First-principles data

LiZn2ReN4 (space group Pmn21) was studied in r2SCAN shifted to the HSE06 gap, where its long-wavelength index of refraction equals 2.52, its high-frequency dielectric constant ε$_∞$ equals 6.37, its index of refraction n for 589 nm light equals 2.69, its optical anisotropy Δn in the long-wavelength limit equals 0.108, its birefringence at a wavelength of 589 nm equals 0.138 and its Abbe no. equals 11.
C14H20O6 (space group P-1) was studied in r2SCAN+rVV10 shifted to the HSE06 gap, where its long-wavelength index of refraction equals 1.62, its high-frequency dielectric constant ε$_∞$ equals 2.64, its index of refraction n for 589 nm light equals 1.65, its optical anisotropy Δn in the long-wavelength limit equals 0.281, its birefringence at a wavelength of 589 nm equals 0.323 and its Abbe no. equals 31.